Computed values

- Cr3Si-type Nb3Sb: r²SCAN calculated bandgap 0.00 eV; vs measured: band gap = 0 eV (A15, a metal, no gap)
- titanium(IV) oxide (TiO2) in C2/m, monoclinic, temperature: 300: r²SCAN lattice thermal conductivity along the most conductive direction at 300 K (BTE, r2SCAN) 9.93 W/(m·K), isotopically pure average lattice thermal conductivity at 300 K (r2SCAN, BTE) 7.08 W/(m·K), four-phonon scattering fraction for heat-carrying modes at 300 K from the Boltzmann transport equation with r2SCAN 7.6 %, phonon mean free path at which the normalized cumulative κ_L reaches 0.5 (BTE with r2SCAN, T = 300 K) 50.6 nm, r2SCAN-BTE κ_l ∥ a at 300 K 3.71 W/(m·K), lattice thermal cond. κ_latt ∥ b (T = 300 K, r2SCAN, Boltzmann eq.) 9.93 W/(m·K); vs measured: TiO2 (rutile, P42/mnm): thermal conductivity = 7.11 W/(m K) (single crystal, in the basal plane, 340 K)